Calculated properties

r2SCAN+rVV10//rev-vdW-DF2 gives the reaction Ru(C2H5)* + O* → Ru(C2H4)* + OH* on Ru(10-15) (remark: this method puts whole depositions too far uphill) a reaction energy for separately adsorbed reactants and products of -0.01 eV.
r2SCAN+rVV10//rev-vdW-DF2 gives the reaction MoO(OH)* → MoO2* + H* on Mo(110) (remark: this method puts whole depositions too far uphill) a reaction energy for separately adsorbed reactants and products of -1.06 eV.
r2SCAN+rVV10 predicts that the reaction O-H* + HfCp(NMe2)3 → O-Hf(C5H5)(NMe2)2* + HNMe2 (HfCp(NMe2)3 = (cyclopentadienyl)tris(dimethylamido)hafnium) at a full inhibitor layer of bis(dimethylamino)dimethylsilane (bound by SiMe2(NMe2)2 + H* → SiC4H12N* + C2H7N; 2.1 per nm²) on amorphous SiO2 surface bearing 4.1 OH groups per nm² (cell footprint 1.45 nm²) (remark: not checked against measurements; includes a rearrangement of the surface; one patch of a glass that a learned potential made; the slab has a lower form) has a ΔE_rxn (separated reactants → adsorbed products) of -1.00 eV and an overall reaction energy, separated reactants to separated products of -0.55 eV.